Computed values

At the harmonic transition-state theory on rev-vdW-DF2 level, CF3CCHC(CF3)O(a) → CF3CCHC(CF2)O(a) + F(a) on the Al-terminated (001) face of θ-CuAl2 (remark: this method missed its lab check on barriers) shows a lg(k_rev/s⁻¹) at 300 °C, site-normalised, unit coverages of -7.9. According to harmonic transition-state theory on RPBE//rev-vdW-DF2, the reaction SiHOCH(CH3)2* → CH3CH(CH3)O* + SiH* on Si-terminated C49-TiSi2(021) (axes a < c < b) has a lg(k_rev/s⁻¹) at 300 °C, site-normalised, unit coverages of 4.4. At the harmonic transition-state theory on optB88-vdW//rev-vdW-DF2 level, the reaction Si3H8* + Cl* → SiH3SiH2SiH2* + HCl* on Ni/Si-terminated NiSi(010) (axes b < a < c) (remark: the same calculation in rev-vdW-DF2 missed its lab check on barriers; a lower minimum than the products' lies just after the saddle) shows a lg(k_rev/s⁻¹) at 300 °C, site-normalised, unit coverages of 9.9. At the harmonic transition-state theory on RPBE//rev-vdW-DF2 level, the reaction MoO2Cl2* → MoO2Cl* + Cl* on Si-terminated tetragonal MoSi2(112) precovered with 12.1 O per nm² (1.24 nm² cell) (remark: the surface itself rearranges; the layer rearranges into a higher form than its reference, and a lower one may exist; the layer has a lower arrangement that the search missed; the saddle has no imaginary mode on a rigid slab; may include a further rebuilding of the surface; DFT didn't follow the whole path) shows a lg(k_rev/s⁻¹) at 300 °C, site-normalised, unit coverages of -3.0. At the harmonic transition-state theory on RPBE//rev-vdW-DF2 level, the elementary step Ru(CO)5* + O* → Ru(CO)4* + CO2* on Ru(0001) (remark: only an estimate, as no saddle converged; a reactant or product has no intact minimum) shows a lg(k_rev/s⁻¹) at 300 °C, site-normalised, unit coverages of 5.1. According to harmonic transition-state theory on r²SCAN+rVV10//rev-vdW-DF2, the reaction Al(N(CH3)3)* → Al* + N(CH3)3* on Rh(111) precovered with 9.9 AlCl per nm² (1.01 nm² cell) (remark: the same calculation in rev-vdW-DF2 missed its lab check on clean surfaces' barriers; the layer rearranges into a higher form than its reference, and a lower one may exist; the saddle has no imaginary mode on a rigid slab; the surface itself rearranges; the slab's lower magnetic state isn't used; may be too fast, as any rise to the separated fragments isn't counted) has a lg(k_rev/s⁻¹) at 300 °C, site-normalised, unit coverages of 1.4. According to harmonic transition-state theory on RPBE//rev-vdW-DF2, the reaction Mo(NH)I2* → MoNI2* + H* on Mo/N-terminated β-Mo2N(001) has a lg(k_rev/s⁻¹) at 300 °C, site-normalised, unit coverages of 1.2. At the harmonic transition-state theory on RPBE//rev-vdW-DF2 level, chlorine-assisted activation H2* + Cl* → HCl* + H* on Mo(110) precovered with 8.9 Cl per nm² (1.12 nm² cell) (remark: the layer rearranges into a higher form than its reference, and a lower one may exist; the barrier may be too high, as the path starts above the reactants' lowest state) shows a lg(k_rev/s⁻¹) at 300 °C, site-normalised, unit coverages of 1.9. At the harmonic transition-state theory on RPBE//rev-vdW-DF2 level, cleavage of hydrogen from surface-bound CHNH2, with CNH2 and H both staying adsorbed, on tetragonal WSi2(112) terminated by silicon shows a lg(k_rev/s⁻¹) at 300 °C, site-normalised, unit coverages of 3.4. At the harmonic transition-state theory on rev-vdW-DF2 level, the reaction Ti(N(CH3)2)CpN* + H* → TiCpN* + HN(CH3)2* on N/Ti-terminated TiN(100) (remark: this method missed its lab check on barriers; the saddle is only one stage's, and another may be higher; a lower minimum than the products' lies just after the saddle; DFT didn't follow the whole path) shows a lg(k_rev/s⁻¹) at 300 °C, site-normalised, unit coverages of 7.9. At the harmonic transition-state theory on RPBE//rev-vdW-DF2 level, the elementary step AlClI3* + * → AlClI2* + I* on Al3Ti(110) with Al termination (remark: further bonds break past the saddle) shows a lg(k_rev/s⁻¹) at 300 °C, site-normalised, unit coverages of 4.1. According to harmonic transition-state theory on optB88-vdW//rev-vdW-DF2, the Al(C2H5)2* + TiBr4* ⟶ Al(C2H5)2Br* + TiBr3* step at the Al-terminated γ-TiAl (110) slab (remark: the same calculation in rev-vdW-DF2 missed its lab check on barriers; the program warned about an electronic state; a reactant or product has no intact minimum) has a lg(k_rev/s⁻¹) at 300 °C, site-normalised, unit coverages of 11.8. According to harmonic transition-state theory on RPBE//rev-vdW-DF2, the surface reaction SiI3N(C(CH3)(NCH3))(CH3)(ads) → Me-amd(ads) + SiI3(ads) on δ-Ni2Si(100) (Ni termination, b < a < c) (Me-amd: N,N'-dimethylacetamidinate) (remark: the path may rise further; only an estimate, as no saddle converged; further bonds break past the saddle) has a lg(k_rev/s⁻¹) at 300 °C, site-normalised, unit coverages of -3.6 and a log10 of the fraction of gas-phase collisions with the surface that lead to reaction at 300 °C of -8.0. At the harmonic transition-state theory on RPBE//rev-vdW-DF2 level, the reaction RhF5* + AlH3F* → RhHF5* + AlH2F* on Al/Rh-terminated RhAl(110) (remark: the surface itself rearranges; only an estimate, as no saddle converged; further bonds break past the saddle) shows a lg(k_rev/s⁻¹) at 300 °C, site-normalised, unit coverages of 9.4. According to harmonic transition-state theory on r²SCAN+rVV10//rev-vdW-DF2, the elementary step SiH2CH3* + * → CH3* + SiH2* on Ir(111) (remark: the same calculation in rev-vdW-DF2 missed its lab check on barriers; only an estimate, as no saddle converged; a reactant or product has no intact minimum) has a lg(k_rev/s⁻¹) at 300 °C, site-normalised, unit coverages of 8.1. At the harmonic transition-state theory on RPBE//rev-vdW-DF2 level, the elementary step SiF3N(CH3)2* + * → SiF2N(CH3)2* + F* on NbSi2(10-12) with Si termination (remark: the saddle has no imaginary mode on a rigid slab; the surface itself rearranges; DFT didn't follow the whole path) shows a lg(k_rev/s⁻¹) at 300 °C, site-normalised, unit coverages of 0.5 and a log10 of the fraction of gas-phase collisions with the surface that lead to reaction at 300 °C of -16.7. At the harmonic transition-state theory on RPBE//rev-vdW-DF2 level, the surface reaction Co(cyclo[C(CHCH3)CHCHCHCH])(ads) → Co(ads) + cyclo[C(CHCH3)CHCHCHCH](ads) on CoAl(110) (Al/Co termination) (remark: may include the slab's own magnetism; the program warned about an electronic state; the barrier may be far too high, as the path may not begin at the reactant's lowest pose) shows a lg(k_rev/s⁻¹) at 300 °C, site-normalised, unit coverages of 7.6. According to harmonic transition-state theory on RPBE//rev-vdW-DF2, CO2(ads) → CO(ads) + O(ads) on CoSi2(110) with mixed Co/Si termination has a lg(k_rev/s⁻¹) at 300 °C, site-normalised, unit coverages of -5.1 and a log10 of the fraction of gas-phase collisions with the surface that lead to reaction at 300 °C of -6.2. At the harmonic transition-state theory on RPBE//rev-vdW-DF2 level, the reaction HCHO* → CH2* + O* on Cu(111) shows a lg(k_rev/s⁻¹) at 300 °C, site-normalised, unit coverages of 5.7 and a log10 of the fraction of gas-phase collisions with the surface that lead to reaction at 300 °C of -19.7.